Simulation summary

Within HSE06, Cd₂ZrF₈·6H₂O (C2/c) is found to have a computed Eg (direct) of 6.75 eV and a computed SOC-corrected band gap of 6.70 eV.
SrGe₂ (R-3m) was studied in r²SCAN, where its bulk modulus K equals 52 GPa.
SrCu₂GeS₄ (I-42m) was studied in r²SCAN, where its energy separation between the two highest valence bands equals 0.71 eV.
Within r2SCAN+rVV10, Sr₆Sb₂ON (Fm-3m) is found to have an average partial charge on strontium by Bader partitioning of 1.33 e, an average partial charge on antimony by Bader partitioning of -2.21 e, an average partial charge on oxygen by Bader partitioning of -1.56 e and an average partial charge on nitrogen by Bader partitioning of -2.01 e.
YScAgAu (P4mm) was studied in r²SCAN, where its n(Au 5d) per atom summed over filled states equals 9.6 and its mean energy of the filled gold 5d states measured from the Fermi level equals -5.15 eV.
Ag₃CrO₄Cl (P4/nmm) was studied in r²SCAN, where its n(O 2p) per atom summed over filled states equals 4.8 and its mean energy of the filled oxygen 2p states measured from the valence band edge equals -3.73 eV.
Au₂HfTe₃ (C2/m) was studied in r2SCAN+rVV10, where its shear modulus G equals 21.2 GPa, its elastic modulus equals 55.8 GPa, its Poisson ratio (ν) equals 0.31, its calculated density equals 9.87 g/cm^3, its hydrostatic bulk modulus equals 47.3 GPa and its elastic anisotropy (universal index) equals 0.78.
SrLa3As4 (P2/c) was studied in r2SCAN+rVV10, where its mean energy of the filled arsenic 4p states measured from the Fermi level equals -1.06 eV.